Computed values

| Formula | Symmetry | System | Functional | Remark | Result |
|---|---|---|---|---|---|
| SnS (tin(II) sulfide) | Pnma | +2.4% uniaxial deformation along [001], cell otherwise fixed | CHGNet 0.3.0 (machine-learned potential) | doubtful: it relaxed to a cell whose proportions differ from the given one's by over 8% | energy relative to the unstrained cell 1.950 meV/atom; uniaxial stress, positive in tension 0.829 GPa |
| rock-salt NaCl | Fm-3m | +1.6% biaxial strain in the (110) plane | LDA | - | energy relative to the unstrained cell 1.893 meV/atom; mean in-plane stress, positive in tension 0.903 GPa |
| Hg₂Cd₂SeS₂Te | Pm | uniaxial strain ∥ [010]: +2% | Stillinger-Weber (force field) | - | energy relative to the unstrained cell 2.103 meV/atom; uniaxial stress, positive in tension 1.220 GPa |
| BiScBa₂O₆ | R3̄ | (0001) in-plane biaxial strain of -1% | PBEsol | - | energy relative to the unstrained cell 2.469 meV/atom; mean in-plane stress, positive in tension -2.760 GPa |
| χ-Co₃W | - | uniaxial strain ∥ [0001]: -3% | HSEsol | doubtful | energy relative to the unstrained cell 15.57 meV/atom; uniaxial stress, positive in tension -15.64 GPa |
| Zn₃Mg₄O₇ | I4/mmm | (001) in-plane biaxial strain of -4.5% | PET-OMat-S (machine-learned potential) | - | energy relative to the unstrained cell 38.71 meV/atom; mean in-plane stress, positive in tension -15.42 GPa |
| Al₂Se₅ | I4/m | +2% uniaxial deformation along [100], cell otherwise fixed | r2SCAN | - | energy relative to the unstrained cell 1.650 meV/atom; uniaxial stress, positive in tension 1.027 GPa |
| ScYRb₂Se₄ | P2/m | uniaxial strain ∥ [001]: -1.2% | PET-OMAD-S (machine-learned potential) | - | energy relative to the unstrained cell 0.771 meV/atom; uniaxial stress, positive in tension -0.741 GPa |
| Al₄NSb₃ | I4̄2m | uniaxial strain ∥ [110]: +3% | r2SCAN | - | energy relative to the unstrained cell 6.560 meV/atom; uniaxial stress, positive in tension 2.989 GPa |
| trigonal selenium | P3₁21 | (0001) in-plane biaxial strain of -1% | rev-vdW-DF2 | - | energy relative to the unstrained cell 1.046 meV/atom; mean in-plane stress, positive in tension -0.279 GPa |
| 2H-SiC | P63mc | +3% shear strain between [1-100] and [11-20] | Tersoff (force field) | - | energy relative to the unstrained cell 5.316 meV/atom; shear stress 5.483 GPa |
| MgCN₂ (magnesium cyanamide) | P6₃/mmc | uniaxial strain ∥ [11̄00]: -2.4% | PBEsol | - | energy relative to the unstrained cell 2.731 meV/atom; uniaxial stress, positive in tension -3.201 GPa |
| cubic cadmium peroxide | - | (110) in-plane biaxial strain of -3.6% | PET-OMAD-S (machine-learned potential) | - | energy relative to the unstrained cell 15.78 meV/atom; mean in-plane stress, positive in tension -5.629 GPa |
| ZnTe (zinc telluride) | - | uniaxial strain ∥ [001]: +1.2% | LDA | - | energy relative to the unstrained cell 0.475 meV/atom; uniaxial stress, positive in tension 0.582 GPa |
| AuCuDy₂ | Fm3̄m | +1.5% shear deformation between [110] and [001] | SevenNet-l3i5 (machine-learned potential) | - | energy relative to the unstrained cell 0.385 meV/atom; shear stress 0.370 GPa |
| Al₄AsSb₃ | P4̄m2 | uniaxial strain ∥ [100]: +1% | PBEsol | - | energy relative to the unstrained cell 0.673 meV/atom; uniaxial stress, positive in tension 0.805 GPa |